Calculations on electron transport in zirconium pyroarsenate (space group C2/c, monoclinic) with HSE06+SOC yield a S (600 K, doping 1e+18 cm⁻³) of -663 uV/K, a S (600 K, doping 1e+19 cm⁻³) of -465 uV/K, a S (600 K, doping 1e+20 cm⁻³) of -272 uV/K and a S (600 K, doping 1e+21 cm⁻³) of -100 uV/K.
With r2SCAN+U, we obtain for CuFeO<sub>5</sub>P (space group Pnma, orthorhombic) (600 K) a 3rd-order/2nd-order force ratio in percent for thermal displacements with classical statistics of 21, a percentage contribution of four-phonon processes to the scattering of heat-carrying phonons of 17 and a percent of lattice heat conduction due to interband phonon tunneling of 28.
With r2SCAN+rVV10, we obtain for SnGaBa<sub>2</sub>P (space group P2<sub>1</sub>/m, monoclinic) (600 K) a heat-carrier mean free path (median) of 12 nm, a thermal-conductivity-weighted median phonon group velocity of 1.7 km/s and a κ-weighted median phonon relaxation time of 7.1 ps.
Calculations on InGaS3 (space group Cmc21) with r2SCAN+rVV10 and r2SCAN yield a single-crystal elastic constant C44 of 3.5 GPa, a single-crystal elastic constant C55 of 32.5 GPa and a single-crystal elastic constant C66 of 15.9 GPa.